Calculated properties

* polar orthorhombic HfO2 [Pca2_1], defect pair of an Al-on-Hf substitution and an Al-on-Hf substitution, charge -1, spin 1/2, about C1 symmetry, nucleus: O with 1 Al at 1.86 Å and 1 Hf at 2.20 Å, with the most spin: PBEsol on HSE06 geometries (remark: this charge is never the stable one; the electron may be partly the host's own) ¹⁷O isotropic hyperfine coupling constant -28.5 MHz, A_dip(¹⁷O) (A∥ = A_iso + 2A_dip) -91.9 MHz, CQ(¹⁷O) -9.14 MHz, integrated spin magnetization in the atom's Voronoi volume 0.599 electrons